Simulation summary

According to r2SCAN with HSE06 band edges, Ca vacancy in NaCaSiO3(OH) in P21 has an E_ZPL (electron capture, initial charge -1) of 3.57 eV, a relaxation energy E_rel (electron capture, initial charge -1) of 1.25 eV, a ⟨ħω⟩ (e⁻ capture, initial q = -1) of 95 meV, a S (Huang–Rhys, lower bound) for e⁻ capture at q = -1 of 13.1, a classical barrier for nonradiative electron capture in the -1 charge state of 1.09 eV and a peak emission energy E_em for electron capture at charge -1 (if radiative) of 2.33 eV.
According to r2SCAN with HSE06 band edges, Ge vacancy in Ti3GeO8 in C222 (remark: further charges may be stable) has an E_ZPL (electron capture, initial charge 0) of 2.08 eV, a relaxation energy E_rel (electron capture, initial charge 0) of 1.39 eV, a ⟨ħω⟩ (e⁻ capture, initial q = 0) of 103 meV and a classical barrier for nonradiative electron capture in the 0 charge state of 0.08 eV.